Relaxed structures from a DFT study of P substituting for Al at the coincidence interface of NiAl(110) with two sheets of graphene

They can include metastable forms and reference structures, such as a clean host or a free molecule. Learned potentials proposed many of the starting structures, and made any amorphous part.

A periodic cell (Al63Ni64P), relaxed in r2SCAN+rVV10:
128
Lattice="11.4287 0 0 0 11.4287 0 0 0 11.4287" pbc="T T T"
Ni 5.708 5.702 0.002
Ni 8.579 5.702 0.003
Ni 5.708 8.574 0.002
Ni 8.579 8.574 0.002
Ni 0.072 0.065 0.072
Ni 2.788 0.066 0.073
Ni 0.071 2.782 0.072
Ni 2.787 2.782 0.072
P 1.429 1.424 1.43
Al 4.346 1.423 1.431
Al 7.144 1.424 1.43
Al 9.941 1.424 1.43
Al 1.429 4.341 1.43
Al 4.277 4.271 1.43
Al 7.143 4.282 1.43
Al 10.011 4.271 1.431
Al 1.429 7.138 1.43
Al 4.288 7.138 1.431
Al 7.144 7.138 1.43
Al 9.999 7.138 1.43
Al 1.429 9.935 1.43
Al 4.276 10.005 1.43
Al 7.144 9.994 1.43
Al 10.011 10.005 1.43
Ni 0.072 0.066 2.788
Ni 2.788 0.066 2.789
Ni 0.071 2.781 2.787
Ni 2.787 2.783 2.788
Ni 5.718 2.856 2.863
Ni 8.569 2.856 2.863
Ni 2.862 5.712 2.863
Ni 5.708 5.702 2.859
Ni 8.579 5.702 2.859
Ni 11.426 5.712 2.863
Ni 2.861 8.564 2.863
Ni 5.708 8.574 2.858
Ni 8.579 8.573 2.858
Ni 11.425 8.564 2.862
Ni 5.718 11.42 2.862
Ni 8.569 11.42 2.863
Al 1.43 1.423 4.348
Al 4.276 1.424 4.277
Al 7.143 1.424 4.289
Al 10.011 1.424 4.277
Al 1.429 4.27 4.278
Al 4.271 4.266 4.273
Al 7.143 4.283 4.29
Al 10.016 4.266 4.273
Al 1.43 7.138 4.289
Al 4.288 7.138 4.29
Al 7.143 7.138 4.282
Al 9.999 7.138 4.29
Al 1.429 10.005 4.278
Al 4.271 10.01 4.273
Al 7.144 9.993 4.289
Al 10.016 10.01 4.273
Ni 2.862 2.856 5.719
Ni 5.708 2.852 5.709
Ni 8.579 2.852 5.709
Ni 11.426 2.856 5.719
Ni 0.002 5.702 5.709
Ni 2.858 5.702 5.709
Ni 5.714 5.709 5.715
Ni 8.573 5.709 5.715
Ni 0.001 8.574 5.709
Ni 2.857 8.574 5.709
Ni 5.714 8.568 5.715
Ni 8.573 8.567 5.716
Ni 2.862 11.42 5.718
Ni 5.708 11.424 5.709
Ni 8.579 11.424 5.709
Ni 11.426 11.42 5.719
Al 1.429 1.424 7.145
Al 4.288 1.424 7.145
Al 7.144 1.424 7.145
Al 9.999 1.423 7.145
Al 1.429 4.282 7.144
Al 4.288 4.282 7.145
Al 7.143 4.275 7.145
Al 9.999 4.283 7.144
Al 1.429 7.138 7.145
Al 4.281 7.138 7.145
Al 7.144 7.138 7.145
Al 10.006 7.138 7.145
Al 1.429 9.994 7.145
Al 4.288 9.993 7.145
Al 7.144 10.001 7.145
Al 9.999 9.993 7.145
Ni 2.861 2.856 8.57
Ni 5.708 2.852 8.581
Ni 8.579 2.852 8.58
Ni 11.426 2.856 8.571
Ni 0.001 5.702 8.58
Ni 2.858 5.702 8.58
Ni 5.714 5.709 8.574
Ni 8.573 5.708 8.574
Ni 0.001 8.574 8.58
Ni 2.857 8.574 8.581
Ni 5.715 8.567 8.574
Ni 8.573 8.567 8.574
Ni 2.861 11.42 8.57
Ni 5.708 11.424 8.58
Ni 8.579 11.424 8.58
Ni 11.426 11.42 8.57
Al 1.429 1.424 9.942
Al 4.276 1.424 10.012
Al 7.144 1.424 10
Al 10.011 1.424 10.012
Al 1.429 4.271 10.012
Al 4.271 4.266 10.016
Al 7.143 4.283 10
Al 10.016 4.266 10.017
Al 1.429 7.138 10
Al 4.289 7.138 9.999
Al 7.144 7.138 10.007
Al 9.999 7.138 10
Al 1.429 10.006 10.012
Al 4.271 10.01 10.017
Al 7.144 9.993 10
Al 10.016 10.01 10.017
Ni 5.718 2.856 11.426
Ni 8.57 2.856 11.427
Ni 2.862 5.712 11.427
Ni 11.425 5.712 11.427
Ni 2.861 8.564 11.426
Ni 11.426 8.564 11.427
Ni 5.718 11.42 11.427
Ni 8.57 11.42 11.427

A periodic cell (Al53C80Ni54P), relaxed in r2SCAN+rVV10 with the first 58 atoms held:
188
Lattice="8.5725 0 0 0 12.1234 0 -4.1205 0 20.717" pbc="T T T"
C -2.242 1.199 15.523
C -0.816 1.199 15.523
C 2.044 1.199 15.521
C 3.47 1.199 15.521
C -2.959 2.412 15.52
C -0.099 2.412 15.523
C 1.327 2.412 15.523
C 4.187 2.412 15.52
C -2.242 3.624 15.518
C -0.817 3.624 15.521
C 2.045 3.624 15.52
C 3.47 3.624 15.517
C -2.959 4.836 15.518
C -0.098 4.836 15.52
C 1.327 4.836 15.518
C 4.188 4.836 15.517
C -2.242 6.049 15.521
C -0.816 6.049 15.519
C 2.044 6.049 15.517
C 3.47 6.049 15.518
C -2.959 7.262 15.518
C -0.098 7.261 15.52
C 1.327 7.261 15.518
C 4.188 7.262 15.517
C -2.242 8.473 15.518
C -0.817 8.473 15.521
C 2.045 8.473 15.52
C 3.47 8.473 15.517
C -2.959 9.685 15.52
C -0.099 9.686 15.523
C 1.327 9.686 15.523
C 4.187 9.686 15.52
C -2.242 10.898 15.523
C -0.816 10.898 15.523
C 2.044 10.899 15.521
C 3.47 10.899 15.521
C -2.96 12.11 15.522
C -0.098 12.11 15.523
C 1.327 12.11 15.521
C 4.188 12.11 15.52
Al -2.02 2.006 19.077
Al 0.838 2.009 19.075
Al 3.696 2.007 19.075
Al -2.019 6.049 19.073
Al 0.839 6.049 19.079
Al 3.695 6.049 19.073
Al -2.02 10.091 19.077
Al 0.838 10.088 19.075
Al 3.696 10.09 19.075
Ni -3.449 4.03 19.255
Ni -0.593 4.028 19.253
Ni 2.267 4.027 19.254
Ni -3.449 8.068 19.255
Ni -0.593 8.07 19.253
Ni 2.267 8.07 19.254
Ni -3.45 12.11 19.255
Ni -0.588 12.11 19.254
Ni 2.263 12.11 19.255
Ni 0.671 2.007 0.477
Ni 3.528 2.007 0.476
Ni 6.388 2.007 0.476
Al 2.1 4.028 0.452
Al 4.958 4.028 0.453
Al 7.816 4.028 0.452
Ni 0.672 6.049 0.476
Ni 3.527 6.049 0.476
Ni 6.389 6.049 0.476
Al 2.1 8.069 0.451
Al 4.958 8.068 0.451
Al 7.816 8.069 0.451
Ni 0.671 10.09 0.472
Ni 3.528 10.089 0.477
Ni 6.388 10.089 0.477
Al 2.1 12.11 0.451
Al 4.958 12.111 0.453
Al 7.815 12.11 0.451
Al 2.098 2.008 2.487
Al 4.958 2.007 2.485
Al 7.817 2.008 2.487
Ni 0.672 4.028 2.472
Ni 3.525 4.028 2.47
Ni 6.391 4.028 2.47
Al 2.098 6.048 2.487
Al 4.958 6.048 2.484
Al 7.818 6.048 2.487
Ni 0.671 8.067 2.469
Ni 3.525 8.071 2.468
Ni 6.39 8.07 2.468
Al 2.096 10.089 2.485
Al 4.958 10.089 2.481
Al 7.819 10.089 2.486
Ni 0.672 12.112 2.469
Ni 3.525 12.108 2.468
Ni 6.39 12.108 2.468
Ni 0.671 2.017 4.522
Ni 3.522 2.003 4.508
Ni 6.394 2.002 4.509
Al -0.77 4.027 4.512
Al 2.113 4.027 4.512
Al 4.958 4.027 4.492
Ni 0.672 6.038 4.522
Ni 3.521 6.053 4.508
Ni 6.394 6.052 4.508
Al -0.752 8.066 4.504
Al 2.095 8.066 4.504
Al 4.958 8.076 4.49
Ni 0.671 10.089 4.521
Ni 3.526 10.089 4.502
Ni 6.389 10.089 4.503
Al -0.752 12.112 4.504
Al 2.095 12.112 4.504
Al 4.958 12.102 4.491
Al 2.112 2.014 6.548
Al 4.957 1.969 6.478
Ni 0.671 4.027 6.491
Al -0.77 6.041 6.548
Al 4.958 6.085 6.476
Ni 0.671 8.056 6.525
Ni 3.529 8.07 6.51
Ni 6.387 8.07 6.51
Al -0.752 10.089 6.536
Al 2.095 10.088 6.536
Al 4.957 10.089 6.529
Ni 0.672 12.121 6.526
Ni 3.527 12.107 6.51
Ni 6.387 12.108 6.51
Al -0.769 2.014 6.551
Ni 3.589 4.027 6.566
Ni 6.326 4.027 6.567
Al 2.112 6.041 6.55
Ni 0.675 2.005 8.448
Ni 0.668 6.048 8.448
Ni 3.517 10.089 8.444
Ni 6.396 10.088 8.443
Ni 3.618 2.105 8.457
Ni 6.293 2.108 8.457
P 4.957 4.026 8.488
Ni 3.623 5.948 8.457
Ni 6.295 5.948 8.454
Ni 0.673 10.09 8.46
Al -0.777 0.015 8.62
Al 2.119 0.014 8.624
Al -0.711 4.025 8.607
Al 2.054 4.03 8.604
Al -0.776 8.041 8.623
Al 2.119 8.038 8.619
Al 4.958 8.074 8.618
Al 4.959 12.104 8.616
C -0.806 1.175 12.175
C 0.619 1.175 12.173
C 3.481 1.175 12.17
C 4.905 1.175 12.17
C -1.525 2.386 12.166
C 1.338 2.387 12.169
C 2.762 2.387 12.165
C 5.624 2.387 12.164
C -0.806 3.599 12.162
C 0.619 3.599 12.165
C 3.481 3.599 12.157
C 4.905 3.599 12.157
C -1.525 4.812 12.161
C 1.337 4.811 12.162
C 2.762 4.811 12.155
C 5.623 4.811 12.158
C -0.805 6.024 12.169
C 0.618 6.024 12.165
C 3.481 6.024 12.158
C 4.905 6.023 12.161
C -1.524 7.236 12.172
C 1.337 7.236 12.17
C 2.762 7.236 12.167
C 5.624 7.235 12.169
C -0.806 8.449 12.177
C 0.619 8.449 12.177
C 3.48 8.449 12.175
C 4.905 8.448 12.174
C -1.525 9.661 12.181
C 1.338 9.661 12.18
C 2.762 9.661 12.18
C 5.624 9.661 12.181
C -0.806 10.873 12.183
C 0.618 10.873 12.18
C 3.481 10.873 12.18
C 4.905 10.873 12.181
C -1.524 12.085 12.179
C 1.337 12.085 12.176
C 2.762 12.085 12.175
C 5.623 12.085 12.177

A periodic cell (Al53C80Ni54P), relaxed in r2SCAN+rVV10 with the first 58 atoms held:
188
Lattice="8.5725 0 0 0 12.1234 0 -4.1205 0 20.717" pbc="T T T"
C -2.242 1.199 15.523
C -0.816 1.199 15.523
C 2.044 1.199 15.521
C 3.47 1.199 15.521
C -2.959 2.412 15.52
C -0.099 2.412 15.523
C 1.327 2.412 15.523
C 4.187 2.412 15.52
C -2.242 3.624 15.518
C -0.817 3.624 15.521
C 2.045 3.624 15.52
C 3.47 3.624 15.517
C -2.959 4.836 15.518
C -0.098 4.836 15.52
C 1.327 4.836 15.518
C 4.188 4.836 15.517
C -2.242 6.049 15.521
C -0.816 6.049 15.519
C 2.044 6.049 15.517
C 3.47 6.049 15.518
C -2.959 7.262 15.518
C -0.098 7.261 15.52
C 1.327 7.261 15.518
C 4.188 7.262 15.517
C -2.242 8.473 15.518
C -0.817 8.473 15.521
C 2.045 8.473 15.52
C 3.47 8.473 15.517
C -2.959 9.685 15.52
C -0.099 9.686 15.523
C 1.327 9.686 15.523
C 4.187 9.686 15.52
C -2.242 10.898 15.523
C -0.816 10.898 15.523
C 2.044 10.899 15.521
C 3.47 10.899 15.521
C -2.96 12.11 15.522
C -0.098 12.11 15.523
C 1.327 12.11 15.521
C 4.188 12.11 15.52
Al -2.02 2.006 19.077
Al 0.838 2.009 19.075
Al 3.696 2.007 19.075
Al -2.019 6.049 19.073
Al 0.839 6.049 19.079
Al 3.695 6.049 19.073
Al -2.02 10.091 19.077
Al 0.838 10.088 19.075
Al 3.696 10.09 19.075
Ni -3.449 4.03 19.255
Ni -0.593 4.028 19.253
Ni 2.267 4.027 19.254
Ni -3.449 8.068 19.255
Ni -0.593 8.07 19.253
Ni 2.267 8.07 19.254
Ni -3.45 12.11 19.255
Ni -0.588 12.11 19.254
Ni 2.263 12.11 19.255
Ni 0.67 2.008 0.476
Ni 3.531 2.008 0.476
Ni 6.387 2.009 0.477
Al 2.101 4.029 0.454
Al 4.958 4.029 0.451
Al 7.815 4.029 0.452
Ni 6.387 6.05 0.477
Ni 0.671 6.05 0.475
Ni 3.53 6.05 0.476
Al 2.101 8.07 0.451
Al 4.958 8.07 0.45
Al 7.815 8.071 0.451
Ni 0.67 10.091 0.476
Ni 3.531 10.091 0.477
Ni 6.387 10.091 0.472
Al 2.101 12.112 0.451
Al 4.958 12.111 0.452
Al 7.814 12.111 0.451
Al 2.1 2.011 2.484
Al 4.961 2.011 2.487
Al 7.813 2.011 2.487
Ni 0.667 4.031 2.47
Ni 3.534 4.031 2.47
Ni 6.386 4.031 2.473
Al 2.1 6.051 2.484
Al 4.96 6.051 2.487
Al 7.813 6.051 2.487
Ni 0.668 8.074 2.467
Ni 3.533 8.074 2.468
Ni 6.386 8.07 2.468
Al 2.1 10.093 2.481
Al 4.962 10.093 2.485
Al 7.811 10.093 2.485
Ni 0.667 12.111 2.468
Ni 3.533 12.111 2.468
Ni 6.387 12.115 2.469
Ni 0.664 2.008 4.508
Ni 3.537 2.008 4.508
Ni 6.387 2.023 4.523
Al -0.744 4.033 4.513
Al 2.1 4.033 4.492
Al 4.945 4.033 4.513
Ni 6.386 6.043 4.522
Ni 0.664 6.058 4.508
Ni 3.536 6.058 4.508
Al -0.763 8.072 4.503
Al 2.1 8.082 4.49
Al 4.963 8.072 4.504
Ni 0.669 10.094 4.502
Ni 3.532 10.095 4.502
Ni 6.387 10.095 4.521
Al -0.762 12.117 4.504
Al 2.1 12.108 4.49
Al 4.963 12.117 4.504
Ni 6.387 0.006 6.525
Al 2.1 1.976 6.476
Al 4.945 2.021 6.55
Ni 6.387 4.034 6.493
Al -0.744 6.048 6.549
Al 4.945 6.048 6.55
Al 2.1 6.093 6.478
Ni 0.671 8.078 6.509
Ni 3.53 8.078 6.509
Ni 6.386 8.063 6.525
Al -0.762 10.096 6.536
Al 2.1 10.096 6.528
Al 4.963 10.096 6.536
Ni 0.671 12.115 6.509
Ni 3.529 12.115 6.509
Al -0.744 2.021 6.55
Ni 0.733 4.035 6.568
Ni 3.467 4.035 6.568
Ni 6.386 2.015 8.446
Ni 6.388 6.056 8.445
Ni 0.663 10.098 8.443
Ni 3.538 10.098 8.443
Ni 0.768 2.115 8.458
Ni 3.435 2.114 8.457
P 2.1 4.036 8.487
Ni 0.762 5.955 8.459
Ni 3.436 5.955 8.459
Ni 6.386 10.095 8.459
Al -0.74 0.022 8.619
Al 4.941 0.022 8.62
Al -0.804 4.034 8.608
Al 5.004 4.035 8.608
Al -0.739 8.049 8.622
Al 4.939 8.048 8.622
Al 2.1 8.08 8.614
Al 2.101 12.113 8.618
C -1.542 0.043 12.182
C 1.32 0.043 12.174
C 2.744 0.043 12.173
C 5.606 0.043 12.182
C -0.823 1.256 12.176
C 0.601 1.256 12.168
C 3.463 1.256 12.168
C 4.887 1.256 12.175
C -1.542 2.468 12.171
C 1.32 2.468 12.156
C 2.744 2.468 12.156
C 5.607 2.468 12.171
C -0.824 3.68 12.163
C 0.601 3.681 12.154
C 3.463 3.681 12.155
C 4.887 3.68 12.163
C -1.542 4.893 12.171
C 1.32 4.893 12.155
C 2.744 4.893 12.155
C 5.606 4.893 12.171
C -0.823 6.105 12.175
C 0.601 6.105 12.165
C 3.463 6.105 12.165
C 4.887 6.105 12.175
C -1.542 7.317 12.18
C 1.32 7.317 12.172
C 2.744 7.317 12.172
C 5.606 7.317 12.18
C -0.824 8.53 12.181
C 0.601 8.53 12.18
C 3.463 8.53 12.181
C 4.888 8.53 12.181
C -1.542 9.742 12.184
C 1.32 9.742 12.183
C 2.744 9.742 12.183
C 5.606 9.742 12.185
C -0.823 10.954 12.185
C 0.601 10.954 12.181
C 3.463 10.954 12.182
C 4.887 10.954 12.184

A periodic cell (Al53C80Ni54P), relaxed in r2SCAN+rVV10 with the first 58 atoms held:
188
Lattice="8.5725 0 0 0 12.1234 0 -4.1205 0 20.717" pbc="T T T"
C -2.242 1.199 15.523
C -0.816 1.199 15.523
C 2.044 1.199 15.521
C 3.47 1.199 15.521
C -2.959 2.412 15.52
C -0.099 2.412 15.523
C 1.327 2.412 15.523
C 4.187 2.412 15.52
C -2.242 3.624 15.518
C -0.817 3.624 15.521
C 2.045 3.624 15.52
C 3.47 3.624 15.517
C -2.959 4.836 15.518
C -0.098 4.836 15.52
C 1.327 4.836 15.518
C 4.188 4.836 15.517
C -2.242 6.049 15.521
C -0.816 6.049 15.519
C 2.044 6.049 15.517
C 3.47 6.049 15.518
C -2.959 7.262 15.518
C -0.098 7.261 15.52
C 1.327 7.261 15.518
C 4.188 7.262 15.517
C -2.242 8.473 15.518
C -0.817 8.473 15.521
C 2.045 8.473 15.52
C 3.47 8.473 15.517
C -2.959 9.685 15.52
C -0.099 9.686 15.523
C 1.327 9.686 15.523
C 4.187 9.686 15.52
C -2.242 10.898 15.523
C -0.816 10.898 15.523
C 2.044 10.899 15.521
C 3.47 10.899 15.521
C -2.96 12.11 15.522
C -0.098 12.11 15.523
C 1.327 12.11 15.521
C 4.188 12.11 15.52
Al -2.02 2.006 19.077
Al 0.838 2.009 19.075
Al 3.696 2.007 19.075
Al -2.019 6.049 19.073
Al 0.839 6.049 19.079
Al 3.695 6.049 19.073
Al -2.02 10.091 19.077
Al 0.838 10.088 19.075
Al 3.696 10.09 19.075
Ni -3.449 4.03 19.255
Ni -0.593 4.028 19.253
Ni 2.267 4.027 19.254
Ni -3.449 8.068 19.255
Ni -0.593 8.07 19.253
Ni 2.267 8.07 19.254
Ni -3.45 12.11 19.255
Ni -0.588 12.11 19.254
Ni 2.263 12.11 19.255
Ni 0.673 2.008 0.475
Ni 3.53 2.008 0.476
Ni 6.386 2.008 0.476
Al 2.101 4.028 0.451
Al 4.957 4.029 0.45
Al 7.816 4.028 0.451
Ni 0.673 6.049 0.476
Ni 3.529 6.049 0.472
Ni 6.386 6.049 0.476
Al 2.101 8.069 0.451
Al 4.957 8.069 0.45
Al 7.815 8.07 0.451
Ni 0.673 10.089 0.476
Ni 3.53 10.09 0.476
Ni 6.385 10.089 0.476
Al 2.102 12.11 0.451
Al 4.957 12.11 0.453
Al 7.815 12.11 0.454
Al 2.103 2.007 2.487
Al 4.956 2.007 2.487
Al 7.815 2.008 2.484
Ni 0.676 4.03 2.468
Ni 3.529 4.027 2.469
Ni 6.383 4.03 2.467
Al 2.105 6.049 2.485
Al 4.954 6.049 2.485
Al 7.816 6.049 2.481
Ni 0.676 8.068 2.467
Ni 3.53 8.071 2.469
Ni 6.383 8.068 2.467
Al 2.103 10.09 2.487
Al 4.956 10.091 2.487
Al 7.816 10.09 2.484
Ni 0.676 12.111 2.469
Ni 3.529 12.111 2.473
Ni 6.383 12.111 2.47
Ni 0.679 2.012 4.508
Ni 3.529 1.998 4.522
Ni 6.379 2.012 4.509
Al -0.757 4.036 4.49
Al 2.106 4.026 4.504
Al 4.953 4.026 4.504
Ni 0.675 6.049 4.502
Ni 3.529 6.049 4.521
Ni 6.384 6.049 4.502
Al -0.757 8.062 4.49
Al 2.106 8.071 4.504
Al 4.953 8.072 4.504
Ni 0.68 10.085 4.508
Ni 3.529 10.1 4.522
Ni 6.38 10.086 4.509
Al -0.756 12.111 4.491
Al 2.088 12.111 4.511
Al 4.971 12.11 4.512
Al -0.756 2.045 6.477
Al 2.088 2.001 6.548
Al 4.969 2.001 6.549
Ni 0.672 4.03 6.509
Ni 3.53 4.017 6.525
Ni 6.386 4.029 6.51
Al -0.757 6.049 6.528
Al 2.105 6.049 6.537
Al 4.954 6.049 6.535
Ni 0.672 8.067 6.509
Ni 3.53 8.081 6.525
Ni 6.386 8.068 6.51
Al -0.756 10.053 6.477
Al 2.089 10.097 6.548
Al 4.97 10.097 6.549
Ni 3.528 12.111 6.492
Ni 0.613 12.11 6.566
Ni 6.447 12.111 6.565
Ni 3.527 2.007 8.447
Ni 0.679 6.049 8.444
Ni 6.377 6.049 8.442
Ni 3.527 10.091 8.448
Ni 0.582 1.907 8.457
Ni 6.478 1.911 8.454
Ni 3.532 6.049 8.459
Ni 0.583 10.19 8.456
Ni 6.479 10.187 8.455
P -0.759 12.11 8.484
Al -0.757 4.032 8.617
Al 2.083 4.002 8.618
Al 4.976 3.999 8.623
Al -0.757 8.065 8.617
Al 2.082 8.096 8.618
Al 4.976 8.099 8.622
Al 2.148 12.11 8.61
Al 4.914 12.111 8.605
C -0.822 1.207 12.157
C 0.602 1.208 12.153
C 3.464 1.208 12.165
C 4.889 1.208 12.167
C -1.541 2.419 12.165
C 1.321 2.42 12.166
C 2.745 2.42 12.17
C 5.608 2.419 12.17
C -0.822 3.632 12.171
C 0.603 3.632 12.172
C 3.464 3.632 12.176
C 4.889 3.632 12.174
C -1.541 4.845 12.179
C 1.321 4.845 12.177
C 2.746 4.845 12.177
C 5.607 4.845 12.18
C -0.821 6.057 12.182
C 0.602 6.057 12.178
C 3.465 6.057 12.178
C 4.888 6.057 12.182
C -1.54 7.269 12.179
C 1.321 7.269 12.177
C 2.746 7.269 12.178
C 5.608 7.269 12.18
C -0.822 8.482 12.171
C 0.603 8.482 12.172
C 3.464 8.482 12.176
C 4.889 8.482 12.174
C -1.541 9.695 12.165
C 1.321 9.694 12.166
C 2.745 9.694 12.17
C 5.608 9.694 12.17
C -0.822 10.906 12.157
C 0.602 10.906 12.153
C 3.464 10.906 12.166
C 4.889 10.906 12.167
C -1.54 12.119 12.156
C 1.321 12.118 12.151
C 2.746 12.118 12.159
C 5.608 12.119 12.161

A periodic cell (Al53C80Ni54P), relaxed in r2SCAN+rVV10 with the first 58 atoms held:
188
Lattice="8.5725 0 0 0 12.1234 0 -4.1205 0 20.717" pbc="T T T"
C -2.242 1.199 15.523
C -0.816 1.199 15.523
C 2.044 1.199 15.521
C 3.47 1.199 15.521
C -2.959 2.412 15.52
C -0.099 2.412 15.523
C 1.327 2.412 15.523
C 4.187 2.412 15.52
C -2.242 3.624 15.518
C -0.817 3.624 15.521
C 2.045 3.624 15.52
C 3.47 3.624 15.517
C -2.959 4.836 15.518
C -0.098 4.836 15.52
C 1.327 4.836 15.518
C 4.188 4.836 15.517
C -2.242 6.049 15.521
C -0.816 6.049 15.519
C 2.044 6.049 15.517
C 3.47 6.049 15.518
C -2.959 7.262 15.518
C -0.098 7.261 15.52
C 1.327 7.261 15.518
C 4.188 7.262 15.517
C -2.242 8.473 15.518
C -0.817 8.473 15.521
C 2.045 8.473 15.52
C 3.47 8.473 15.517
C -2.959 9.685 15.52
C -0.099 9.686 15.523
C 1.327 9.686 15.523
C 4.187 9.686 15.52
C -2.242 10.898 15.523
C -0.816 10.898 15.523
C 2.044 10.899 15.521
C 3.47 10.899 15.521
C -2.96 12.11 15.522
C -0.098 12.11 15.523
C 1.327 12.11 15.521
C 4.188 12.11 15.52
Al -2.02 2.006 19.077
Al 0.838 2.009 19.075
Al 3.696 2.007 19.075
Al -2.019 6.049 19.073
Al 0.839 6.049 19.079
Al 3.695 6.049 19.073
Al -2.02 10.091 19.077
Al 0.838 10.088 19.075
Al 3.696 10.09 19.075
Ni -3.449 4.03 19.255
Ni -0.593 4.028 19.253
Ni 2.267 4.027 19.254
Ni -3.449 8.068 19.255
Ni -0.593 8.07 19.253
Ni 2.267 8.07 19.254
Ni -3.45 12.11 19.255
Ni -0.588 12.11 19.254
Ni 2.263 12.11 19.255
Ni 0.673 2.007 0.476
Ni 3.53 2.007 0.477
Ni 6.386 2.007 0.476
Al 2.101 4.028 0.452
Al 4.957 4.028 0.451
Al 7.816 4.028 0.454
Ni 0.673 6.049 0.475
Ni 3.529 6.049 0.476
Ni 6.387 6.049 0.476
Al 2.101 8.069 0.451
Al 4.957 8.069 0.45
Al 7.816 8.069 0.451
Ni 0.673 10.09 0.477
Ni 3.53 10.09 0.472
Ni 6.385 10.089 0.477
Al 2.102 12.11 0.451
Al 4.958 12.11 0.452
Al 7.815 12.111 0.451
Al 2.103 2.008 2.487
Al 4.956 2.008 2.488
Al 7.816 2.008 2.485
Ni 0.677 4.028 2.47
Ni 3.53 4.028 2.473
Ni 6.382 4.028 2.47
Al 2.103 6.048 2.487
Al 4.956 6.048 2.487
Al 7.816 6.048 2.484
Ni 0.676 8.071 2.468
Ni 3.529 8.067 2.469
Ni 6.383 8.071 2.467
Al 2.105 10.09 2.485
Al 4.954 10.089 2.485
Al 7.816 10.09 2.481
Ni 0.676 12.108 2.467
Ni 3.53 12.112 2.469
Ni 6.383 12.108 2.469
Ni 0.68 2.002 4.508
Ni 3.53 2.017 4.522
Ni 6.38 2.003 4.509
Al -0.757 4.028 4.492
Al 2.088 4.028 4.512
Al 4.972 4.027 4.512
Ni 3.53 6.038 4.522
Ni 0.68 6.053 4.508
Ni 6.38 6.053 4.508
Al -0.757 8.076 4.49
Al 2.106 8.067 4.504
Al 4.953 8.067 4.504
Ni 0.675 10.09 4.502
Ni 3.53 10.089 4.521
Ni 6.385 10.089 4.502
Al -0.756 12.102 4.491
Al 2.106 12.112 4.504
Al 4.953 12.112 4.505
Al -0.756 1.969 6.477
Al 2.089 2.014 6.549
Ni 3.53 4.027 6.492
Al 4.971 6.041 6.549
Al -0.756 6.086 6.476
Ni 0.673 8.071 6.509
Ni 3.53 8.056 6.525
Ni 6.386 8.071 6.509
Al -0.756 10.089 6.529
Al 2.106 10.089 6.535
Al 4.953 10.089 6.536
Ni 0.674 12.108 6.51
Ni 3.53 12.122 6.526
Ni 6.386 12.108 6.509
Al 4.971 2.014 6.551
Ni 0.611 4.027 6.567
Ni 6.449 4.027 6.567
Al 2.088 6.041 6.551
Ni 3.527 2.005 8.447
Ni 3.533 6.049 8.448
Ni 0.684 10.09 8.444
Ni 6.376 10.088 8.443
Ni 0.583 2.106 8.457
Ni 6.483 2.11 8.458
P -0.755 4.026 8.489
Ni 0.576 5.948 8.459
Ni 6.48 5.947 8.454
Ni 3.528 10.09 8.459
Al 2.082 0.014 8.624
Al 4.978 0.015 8.621
Al 2.148 4.029 8.604
Al 4.911 4.027 8.607
Al 2.082 8.038 8.619
Al 4.977 8.041 8.623
Al -0.757 8.074 8.617
Al -0.758 12.104 8.615
C -0.793 1.203 12.17
C 0.631 1.203 12.169
C 3.494 1.203 12.174
C 4.918 1.203 12.175
C -1.512 2.415 12.164
C 1.35 2.415 12.165
C 2.774 2.415 12.169
C 5.637 2.415 12.168
C -0.793 3.627 12.158
C 0.631 3.627 12.158
C 3.493 3.627 12.167
C 4.918 3.627 12.164
C -1.511 4.84 12.159
C 1.35 4.84 12.157
C 2.775 4.84 12.163
C 5.637 4.84 12.163
C -0.793 6.052 12.162
C 0.631 6.052 12.158
C 3.494 6.052 12.167
C 4.917 6.052 12.17
C -1.512 7.264 12.17
C 1.35 7.264 12.168
C 2.775 7.264 12.171
C 5.636 7.264 12.174
C -0.793 8.477 12.175
C 0.632 8.477 12.175
C 3.493 8.477 12.178
C 4.918 8.477 12.177
C -1.512 9.689 12.181
C 1.35 9.689 12.18
C 2.774 9.689 12.18
C 5.637 9.69 12.182
C -0.793 10.901 12.181
C 0.631 10.901 12.179
C 3.493 10.901 12.18
C 4.918 10.901 12.182
C -1.511 12.114 12.177
C 1.35 12.114 12.175
C 2.775 12.114 12.175
C 5.636 12.114 12.178
